DFT results

SnGe4Si [No. 156], Sb_Sn, 1/4 substitution | r²SCAN | density of states within about 0.4 eV of the Fermi energy: 0.148 states/eV per atom
TiNbRu2 [No. 225], neutral v_Nb, 32-site supercell | rev-vdW-DF2 | density of states within about 0.4 eV of the Fermi energy: 0.555 states/eV per atom
Ti3S5Se, neutral v_Ti (next to 6 S) in a sheet, 27-site supercell | RPBE (remark: doubtful: the average over energy may be far from the value at the Fermi level itself, and can even change the other way) | density of states within about 0.4 eV of the Fermi energy: 0.082 states/eV per atom
V2N3 [No. 164] | r²SCAN | density of states within about 0.4 eV of the Fermi energy: 0.465 states/eV per atom
NiAs-type PtSn, Ag_Pt, doped with 12.5% silver | GGA-PBE | density of states within about 0.4 eV of the Fermi energy: 0.420 states/eV per atom
ε-HfH2 [I4/mmm], neutral H vacancy, 48-atom cell | r²SCAN | density of states within about 0.4 eV of the Fermi energy: 0.192 states/eV per atom
TaNbRu6 [C2/m] | LDA | density of states within about 0.4 eV of the Fermi energy: 1.001 states/eV per atom
HfSeTe [P-6m2] | LDA | density of states within about 0.4 eV of the Fermi energy: 0.444 states/eV per atom
TaSn2S5Se, neutral v_Se in a sheet, 36-site supercell | GGA-PBE | density of states within about 0.4 eV of the Fermi energy: 0.172 states/eV per atom
NiFe [No. 187], neutral Ni_Fe, 36-site supercell | rSCAN | density of states within about 0.4 eV of the Fermi energy: 0.775 states/eV per atom | spin polarisation near the Fermi level: -65.24 % | largest on-site spin moment: 2.788 μ_B
SiMoN2 [No. 156], Sn_Si, doped with 25% tin | GGA-PBEsol | density of states within about 0.4 eV of the Fermi energy: 0.160 states/eV per atom
Si4GeC [No. 6], Mg_Si (site 7 of 8), 1/24 substitution | GGA-PBE (remark: doubtful) | density of states within about 0.4 eV of the Fermi energy: 0.190 states/eV per atom
MoN (molybdenum mononitride) [No. 194], neutral v_Mo (site 2 of 2), 32-site supercell | r²SCAN | density of states within about 0.4 eV of the Fermi energy: 0.397 states/eV per atom
SrGa2 (strontium digallide) [No. 191], Ta_Sr, 1/8 substitution | SCAN | density of states within about 0.4 eV of the Fermi energy: 0.410 states/eV per atom
TiTaSi4 [No. 38] | r2SCAN+rVV10 | density of states within about 0.4 eV of the Fermi energy: 0.389 states/eV per atom
ordered Hf0.4Ti0.6N [No. 71], Se_N (next to 6 Ti), doped with 20% selenium | LDA | density of states within about 0.4 eV of the Fermi energy: 0.512 states/eV per atom
α-nickel monosulfide, (11-20) face, slab thickness = 5.1 Å | r²SCAN | density of states within about 0.4 eV of the Fermi energy: 0.716 states/eV per atom
Nb3Cl8 [P-3m1], neutral Cu interstitial, 44-atom cell | LDA (remark: doubtful) | density of states within about 0.4 eV of the Fermi energy: 0.234 states/eV per atom
1T-platinum ditelluride | LDA | density of states within about 0.4 eV of the Fermi energy: 0.385 states/eV per atom
ordered W0.5Mo0.5P1.5As0.5 [No. 8] | LDA | density of states within about 0.4 eV of the Fermi energy: 0.191 states/eV per atom
BiNb2SbS4 [P-3m1], Cl substituting for S (site 2 of 2), 1 in 16 | GGA-PBE (remark: doubtful) | density of states within about 0.4 eV of the Fermi energy: 0.276 states/eV per atom
TiSnS4 [No. 12], Ga_Ti, doped with 25% gallium | PBE+D3(BJ) (remark: doubtful) | density of states within about 0.4 eV of the Fermi energy: 0.303 states/eV per atom
RuCoNiAl3 [No. 156], Pd_Ru, doped with 25% palladium | GGA-PBEsol | density of states within about 0.4 eV of the Fermi energy: 0.486 states/eV per atom
CoNiB [No. 69] | r²SCAN | density of states within about 0.4 eV of the Fermi energy: 0.765 states/eV per atom | spin polarisation near the Fermi level: -48.28 % | largest on-site spin moment: 1.414 μ_B
NbSe2 [P63/mmc] | PBE+D3(BJ) (remark: doubtful) | density of states within about 0.4 eV of the Fermi energy: 0.697 states/eV per atom
TaTiSe4 [No. 187], neutral v_Se (next to 3 Ta), 24-site supercell | r²SCAN | density of states within about 0.4 eV of the Fermi energy: 0.395 states/eV per atom
InW [No. 221] | LDA | density of states within about 0.4 eV of the Fermi energy: 0.889 states/eV per atom | ΔE_mix vs. Im-3m W and Im-3m In: 917.0 meV/atom
Si2CGe [No. 115], Al_Si (next to 4 C), doped with 25% aluminum | TPSS | density of states within about 0.4 eV of the Fermi energy: 0.141 states/eV per atom
Mg14AgSb [No. 187], neutral Sb_Mg (next to 2 Ag and 10 Mg), 32-site supercell | r²SCAN | density of states within about 0.4 eV of the Fermi energy: 0.360 states/eV per atom
B2 FeCo | LDA (remark: doubtful) | density of states within about 0.4 eV of the Fermi energy: 0.652 states/eV per atom | spin polarisation near the Fermi level: -54.64 %
Zr2Ta3 [No. 166], neutral v_Zr, 35-site supercell | GGA-PBE | density of states within about 0.4 eV of the Fermi energy: 1.229 states/eV per atom
Ni3RuSi8 [No. 221], neutral v_Si, 24-site supercell | GGA-PBE | density of states within about 0.4 eV of the Fermi energy: 0.348 states/eV per atom